FeSN in Pmn21 was studied in DFT (PBEsol), where its mean distance from S to its nearest neighbour equals 1.689 Å. Within DFT (r2SCAN), Sr₂CuSO₂ in Immm, #71 is found to have a mean distance from S to its nearest neighbour of 2.172 Å. Within r2SCAN+D3(BJ), HfTeSCl2 in Cm is found to have a mean distance from S to its nearest neighbour of 2.414 Å and a mean distance from Te to its nearest neighbour of 2.414 Å. Within DFT (r2SCAN), Sr2CuS2O in Immm is found to have a mean distance from S to its nearest neighbour of 2.216 Å. Ba₂VS₄ in P2₁/m, #11 was studied in DFT (r2SCAN), where its mean distance from S to its nearest neighbour equals 2.205 Å. Within r2SCAN+rVV10, Sn₄Se₃SC₄N₄F₄ in Pm, #6 is found to have a mean distance from S to its nearest neighbour of 1.611 Å and a mean distance from Se to its nearest neighbour of 1.775 Å. As₂OSeS in C2/m, #12 was studied in HSE06+D3, where its mean distance from S to its nearest neighbour equals 2.205 Å and its mean distance from Se to its nearest neighbour equals 2.434 Å. Within DFT (r2SCAN), Ba4Si2Te7S in Pm is found to have a mean distance from S to its nearest neighbour of 2.134 Å and a mean distance from Te to its nearest neighbour of 2.529 Å. K4H4SeS3 in P1 was studied in DFT (PBEsol), where its mean distance from S to its nearest neighbour equals 1.356 Å. Within hybrid DFT (HSE06), Cs2CdGeSO3 in P1 is found to have a mean distance from S to its nearest neighbour of 2.251 Å. Ca₃S₅O in Imm2, #44 was studied in hybrid DFT (HSE06), where its mean distance from S to its nearest neighbour equals 2.014 Å. As2OS2 in C2/m was studied in HSE06+D3, where its mean distance from S to its nearest neighbour equals 2.251 Å. Ba₃SiS₃O₂ in Cmm2, #35 was studied in hybrid DFT (HSE06), where its mean distance from S to its nearest neighbour equals 2.431 Å. Within HSE06+D3, Ti₂Se₅S in Pm, #6 is found to have a mean distance from S to its nearest neighbour of 2.175 Å and a mean distance from Se to its nearest neighbour of 2.386 Å. Ba4Si2SeS7 in P1 was studied in hybrid DFT (HSE06), where its mean distance from S to its nearest neighbour equals 2.120 Å. Within DFT (r2SCAN), BaAg₂GeSeS₃ in Cm, #8 is found to have a mean distance from S to its nearest neighbour of 2.220 Å and a mean distance from Se to its nearest neighbour of 2.357 Å.